Calculated properties

Formula	Symmetry	Case	experiment	Functional	Remark	Formation energy [eV per atom]
LaScO₃	P2/m, #10	-	-	SevenNet-0 (machine-learned potential)	-	-3.40
FeBi	Cmcm	-	-	rev-vdW-DF2	not the ground state	0.39
Re3MoO12	Cmmm	-	-	DFT-PBE	-	-1.82
ZnS	P3m1, #156	-	ZnS (zincblende, F-43m): formation enthalpy = -206 kJ/mol (298.15 K)	PBE+D3(BJ)	doubtful: it includes the strain energy of another functional's geometry	-0.91
Cd₄S₃Te	P3m1, #156	-	-	PET-MAD-S 1.6 (machine-learned potential)	-	-0.73
Nb₂PtNiSi₂	P2₁/m, #11	-	-	SCAN	doubtful: it includes the strain energy of another functional's geometry	-0.87
TiTaGe2	Pmm2	-	-	DFT-PBE	doubtful: it includes the strain energy of another functional's geometry	-0.28
Sn2Te3S	Cm	-	-	PBEsol+D3(BJ)	doubtful: it includes the strain energy of another functional's geometry	-0.17
Al₄PAsSb₂	Cm, #8	-	-	PET-OMAD-S (machine-learned potential)	-	-0.28
ZrMoN₂	P4/mmm, #123	-	-	PET-OMAD-S (machine-learned potential)	-	-1.10
AuCoIn2Sn6	C2	-	-	PBE+rVV10L	doubtful: it includes the strain energy of another functional's geometry	-0.09
GaBNAs	P6̄m2, #187	-	-	DFT-PBEsol	doubtful: it includes the strain energy of another functional's geometry	0.10
Co₄NiSi₁₀	Immm, #71	-	-	AM05	doubtful: it includes the strain energy of another functional's geometry	-0.61
ZrTiSi₂	Pmmn, #59	-	-	DFT-PBEsol	-	-0.64
Ca2LaRuO6	R-3	-	-	DFT-PBE	-	-2.38
Sn2Ge3Si3	P3m1	-	-	LAK	-	0.13
Pd3Pt3Si2	Pmmm	-	-	rSCAN	doubtful: it includes the strain energy of another functional's geometry	-0.37
InAuSe	P4/mmm	-	-	DFT-PBE	-	0.10
Pd₅ZnSe	P4/mmm, #123	-	-	DFT-PBEsol	-	-0.33
PbZrSe₂Te	-	free-standing 2D crystal	-	DFT (r2SCAN)	doubtful: it includes the strain energy of another functional's geometry	-0.96
GeBiSbTe₄	P2/m, #10	-	-	PET-OMat-S (machine-learned potential)	-	0.00
Mo2CoNiSi2	R-3m	-	-	DFT-PBEsol	-	0.04
SnSiGe₂	P3m1, #156	P3m1 ordered phase, 33% dissimilar pairs	-	rSCAN	doubtful: it includes the strain energy of another functional's geometry	0.10
ScHfC2	R-3m	-	-	SevenNet-0 (machine-learned potential)	-	-0.72
Mg₃ZnSe₄	P4/mmm, #123	-	-	MACE-MPA-0 (machine-learned potential)	-	-1.04
CrMnV₂O₈	C2/m, #12	-	-	DFT (LDA)	-	-2.36
LaRu₂Cd₂B	P4/mmm, #123	-	-	DFT (r2SCAN)	-	-0.19
RuFe₂Pt	P4/mmm, #123	-	-	DFT (r2SCAN)	doubtful: it includes the strain energy of another functional's geometry	-0.09
HfWN₂	P6̄m2, #187	-	-	SCAN	doubtful: it includes the strain energy of another functional's geometry	-1.01
TiTaRu₂	P4/mmm, #123	-	-	DFT (LDA)	doubtful: it includes the strain energy of another functional's geometry	-0.54
BaSnO₂	R3m, #160	-	-	MACE-MPA-0 (machine-learned potential)	-	-1.95
B20 RuGe	-	-	-	DFT-PBE	doubtful: it includes the strain energy of another functional's geometry	-0.23